Computed values

Crystal & Space group & Case & Method & Result \\
\hline
BrKO$_3$ & R3m, #160 & - & HSE06 & calculated bandgap energy 5.19 eV \\
Sr2ZrTiO6 & I4/m & (100) surface, 5.6 Å film & PBE & ionization potential (IP) 4.98 eV \\
AlInO$_3$ & R32, #155 & $\mathrm{Zn_{Al}}$, 1 in 8 & PBE & net spin magnetic moment per cell 1 μB; maximum site-projected spin moment 0.105 μB \\
beta-HgS & F$\bar{4}$3m, #216 & neutral $\mathrm{Vac_{Hg}}$, 32-atom cell & PBEsol & net spin magnetic moment per cell 0.002 μB; maximum site-projected spin moment 0.000 μB \\